Simulation summary

| compound | system | functional | remark | result |
|---|---|---|---|---|
| rutile GeO2 | stress-free, space group P42/mnm, the ideal rutile cell's axes a ≤ b, single domain at 0 K and fixed strain | DFT-LDA | the same calculation in r2SCAN+rVV10 missed its lab check | permittivity between fields of ±1 MV/cm (along b) 14.3; polarization induced by 1 MV/cm (along b) 1.18 μC/cm²; energy density stored at 1 MV/cm (along b) 0.59 J/cm³ |
| rutile modification of TiO2 | (111) layer at 50% of the full epitaxial strain imposed by MoO2, C2/c symmetry, ideal rutile setting with a ≤ b, single-domain response at constant strain and 0 K | r2SCAN+rVV10 with PBEsol's Born charges and ε∞ | this method missed its lab check; undoped rutile TiO2 comes out much too soft | permittivity between fields of ±1 MV/cm (normal to the film) 165; polarization induced by 1 MV/cm (normal to the film) 14.54 μC/cm²; energy density stored at 1 MV/cm (normal to the film) 6.99 J/cm³ |
| perovskite KNbO3 | (001) film at -3% biaxial strain, space group P4mm, pseudocubic axes a ≤ b, single domain at 0 K and fixed strain | GGA-PBEsol | the same calculation in r2SCAN+rVV10 missed its lab check; the cell is polar, so this may be a frozen ferroelectric's response | permittivity between fields of ±1 MV/cm (normal to the film) 12.0; polarization induced by 1 MV/cm (normal to the film) 0.98 μC/cm²; energy density stored at 1 MV/cm (normal to the film) 0.49 J/cm³ |
| perovskite-type CaTiO3 in which lanthanum replaces 1 of the calcium atoms and nitrogen replaces 1 of the oxygen atoms in 8 formula units | lowest-energy config. found, stress = 0, SG P1, pseudocubic a ≤ b ≤ c, single domain, 0 K, const. strain | GGA-PBEsol | the same calculation in r2SCAN+rVV10 missed its lab check; functionals disagree on how polar it is; seems to include a switch that may be irreversible; the cell is polar, so this may be a frozen ferroelectric's response; r2SCAN+rVV10 overestimates undoped CaTiO3's permittivity | permittivity between fields of ±1 MV/cm (along c) 175; polarization induced by 1 MV/cm (along c, in the stiffer sense) 10.89 μC/cm²; energy density stored at 1 MV/cm (along c, in the stiffer sense) 4.63 J/cm³; polarization induced by 1 MV/cm (along c, in the softer sense) 19.90 μC/cm²; energy density stored at 1 MV/cm (along c, in the softer sense) 5.18 J/cm³ |
| anatase TiO2 with 2 Y for Ti and 2 Cl for O in 8 formula units | lowest arrangement found, stress-free, space group P-1, the ideal anatase cell's axes a ≤ b, single domain at 0 K and fixed strain | r2SCAN+rVV10 with PBEsol's Born charges and ε∞ | this method missed its lab check; functionals give different forms of the anatase cell | permittivity between fields of ±1 MV/cm (along b) 50.3; polarization induced by 1 MV/cm (along b) 4.37 μC/cm²; energy density stored at 1 MV/cm (along b) 2.23 J/cm³ |
| perovskite SrHfO3 with 2 Ca for Sr in 8 formula units | one quasi-random cell, stress-free, space group P21/m, pseudocubic axes a ≤ b ≤ c, single domain at 0 K and fixed strain | GGA-PBEsol | not checked against measurements | permittivity between fields of ±1 MV/cm (along a) 33.6; polarization induced by 1 MV/cm (along a) 2.89 μC/cm²; energy density stored at 1 MV/cm (along a) 1.44 J/cm³ |
| perovskite SrTiO3 with 1 Hf for Ti in 8 formula units | stress-free, space group R3, pseudocubic axes a ≤ b ≤ c, single domain at 0 K and fixed strain | DFT-LDA | the same calculation in r2SCAN+rVV10 missed its lab check; seems to include a switch that may be irreversible; the cell is polar, so this may be a frozen ferroelectric's response; omits the quantum motion that keeps real SrTiO3 non-polar | permittivity between fields of ±1 MV/cm (along c) 208; polarization induced by 1 MV/cm (along c, in the stiffer sense) 7.48 μC/cm²; energy density stored at 1 MV/cm (along c, in the stiffer sense) 3.34 J/cm³; polarization induced by 1 MV/cm (along c, in the softer sense) 29.19 μC/cm²; energy density stored at 1 MV/cm (along c, in the softer sense) 3.46 J/cm³ |
| perovskite compound CaZrO3 | monodomain P21/m phase under -3% (001) epitaxial strain, pseudocubic axes chosen so that a ≤ b, 0 K, lattice vectors fixed | DFT-LDA | not checked against measurements | permittivity between fields of ±1 MV/cm (normal to the film) 37.7; polarization induced by 1 MV/cm (normal to the film) 3.25 μC/cm²; energy density stored at 1 MV/cm (normal to the film) 1.61 J/cm³ |
| rutile cell of 12 TiO2 formula units with 2 Ti replaced with Sc and 1 O atom removed | lowest arrangement found, stress-free, space group Pm, the ideal rutile cell's axes a ≤ b, single domain at 0 K and fixed strain | GGA-PBEsol | the same calculation in r2SCAN+rVV10 missed its lab check; the rutile cell can't hold a distortion that may lower it; seems to include a switch that may be irreversible; the cell is polar, so this may be a frozen ferroelectric's response; undoped rutile TiO2 comes out much too soft | permittivity between fields of ±1 MV/cm (along c) 164; polarization induced by 1 MV/cm (along c, in the stiffer sense) 5.79 μC/cm²; energy density stored at 1 MV/cm (along c, in the stiffer sense) 2.79 J/cm³; polarization induced by 1 MV/cm (along c, in the softer sense) 23.06 μC/cm²; energy density stored at 1 MV/cm (along c, in the softer sense) 8.21 J/cm³ |
| rutile TiO2 with 1 Sn for Ti in 16 formula units | stress-free, space group Fmmm, the ideal rutile cell's axes a ≤ b, single domain at 0 K and fixed strain | r2SCAN+rVV10 with PBEsol's Born charges and ε∞ | this method missed its lab check; functionals disagree on whether it's polar; undoped rutile TiO2 comes out much too soft | permittivity between fields of ±1 MV/cm (along c) 277; polarization induced by 1 MV/cm (along c) 24.40 μC/cm²; energy density stored at 1 MV/cm (along c) 9.63 J/cm³ |
| rutile TiO2 with 2 Y for Ti and 2 interstitial H in 8 formula units | lowest arrangement found, stress-free, space group Ima2, the ideal rutile cell's axes a ≤ b, single domain at 0 K and fixed strain | r2SCAN+rVV10 with PBEsol's Born charges and ε∞ | this method missed its lab check; undoped rutile TiO2 comes out much too soft | permittivity between fields of ±1 MV/cm (along c) 56.9; polarization induced by 1 MV/cm (along c) 4.95 μC/cm²; energy density stored at 1 MV/cm (along c) 2.47 J/cm³ |
| TiO2 in the rutile structure with 4 Ta in place of Ti and 1 vacant Ti site for every 16 formula units | stress-free C2 phase, most stable arrangement tested, ideal rutile frame with a ≤ b, single-domain state at fixed strain and 0 K | GGA-PBEsol | the same calculation in r2SCAN+rVV10 missed its lab check; the rutile cell can't hold a distortion that may lower it; functionals disagree on whether it's polar; the cell is polar, so this may be a frozen ferroelectric's response; undoped rutile TiO2 comes out much too soft | permittivity between fields of ±1 MV/cm (along c) 209; polarization induced by 1 MV/cm (along c) 18.41 μC/cm²; energy density stored at 1 MV/cm (along c) 8.37 J/cm³ |
| (Be, W) co-doped anatase TiO2 (1 Be_Ti + 1 W_Ti in 8 f.u.) | lowest-energy configuration found, relaxed to zero stress, space group P1, parent anatase axes with a ≤ b, single domain at 0 K and constant strain | DFT-LDA | the same calculation in r2SCAN+rVV10 missed its lab check; the cell is polar, so this may be a frozen ferroelectric's response | permittivity between fields of ±1 MV/cm (along a) 39.4; polarization induced by 1 MV/cm (along a, in the stiffer sense) 3.39 μC/cm²; energy density stored at 1 MV/cm (along a, in the stiffer sense) 1.69 J/cm³; polarization induced by 1 MV/cm (along a, in the softer sense) 3.41 μC/cm²; energy density stored at 1 MV/cm (along a, in the softer sense) 1.70 J/cm³ |
| perovskite BaTiO3:Zr (1 Zr_Ti per 8 f.u.) | sp. gr. R3m, zero-stress lattice held fixed, one domain at 0 K, pseudocubic a, b, c from shortest to longest | r2SCAN+rVV10 with PBEsol's Born charges and ε∞ | this method missed its lab check; the cell is polar, so this may be a frozen ferroelectric's response | permittivity between fields of ±1 MV/cm (along c) 41.8; polarization induced by 1 MV/cm (along c, in the stiffer sense) 3.27 μC/cm²; energy density stored at 1 MV/cm (along c, in the stiffer sense) 1.60 J/cm³; polarization induced by 1 MV/cm (along c, in the softer sense) 3.97 μC/cm²; energy density stored at 1 MV/cm (along c, in the softer sense) 2.07 J/cm³ |
| TiO2 (anatase, 16 f.u.) with Ba on 1 of the Ti sites and F on 2 of the O sites | lowest-energy configuration in the search, zero-stress geometry, symmetry P-4m2, a ≤ b along the parent anatase axes, single-domain crystal at constant strain, 0 K | DFT-LDA | the same calculation in r2SCAN+rVV10 missed its lab check | permittivity between fields of ±1 MV/cm (along b) 43.7; polarization induced by 1 MV/cm (along b) 3.78 μC/cm²; energy density stored at 1 MV/cm (along b) 1.89 J/cm³ |
| MgO in the rock-salt structure | (001) film clamped to the lattice of TiN, space group I4/mmm, pseudocubic axes a ≤ b, single domain at 0 K and fixed strain | DFT-LDA | not checked against measurements; functionals give different space groups; r2SCAN+rVV10 misses the rise in permittivity seen in real (Be,Mg)O films | permittivity between fields of ±1 MV/cm (normal to the film) 9.17; polarization induced by 1 MV/cm (normal to the film) 0.72 μC/cm²; energy density stored at 1 MV/cm (normal to the film) 0.36 J/cm³ |